First-principles data

amorphous indium gallium zinc oxide with an atomic ratio of In:Ga:Zn = 1:3:2, Ga atom (bonded to 4 O; 3.37 Å from the defect) at an O vacancy (charge +2; the missing O was bonded to 1 In, 1 Ga and 2 Zn; nearest metals In at 2.4 Å, Zn at 2.5 Å, Zn at 2.8 Å, Ga at 3.0 Å and Ga at 3.3 Å) by r2SCAN meta-GGA (remark: such values missed their lab check; a learned potential made the glass) -> ⁷¹Ga quadrupole coupling C_Q (eQV_zz/h) 14.9 MHz, electric-field-gradient (EFG) asymmetry η 0.34
Mo(CO)₅* dissociation into Mo(CO)₄* and CO* on Mo(110) by optB88-vdW//rev-vdW-DF2 (remark: this method puts whole depositions too far uphill) -> energy change of the surface reaction, each species adsorbed on its own -0.50 eV
amorphous indium gallium zinc oxide with an atomic ratio of In:Ga:Zn = 1:1:2, O atom (bonded to 2 In, 1 Ga and 1 Zn; to 2 In and 1 Ga without the defect; 3.85 Å from the defect) at interstitial H (charge +1; as a hydroxyl; nearest metals Zn at 2.3 Å, Ga at 2.4 Å, Ga at 2.7 Å, Zn at 2.9 Å and Zn at 3.1 Å) by r2SCAN meta-GGA (remark: such values missed their lab check; a learned potential made the glass; includes a lasting rearrangement of the glass) -> ¹⁷O quadrupole coupling C_Q (eQV_zz/h) 2.45 MHz, electric-field-gradient (EFG) asymmetry η 0.11
PtCl₂(CO)₂ + SiCl₂ → Pt(SiCl₃)Cl(CO)₂ (insertion, gas phase) by PBE0-D3(BJ)//ωB97X-D3(BJ) (remark: the same calculation in ωB97M-V missed its lab check on transition metals' reaction enthalpies) -> molar reaction enthalpy ΔrH at T = 298 K -271.5 kJ/mol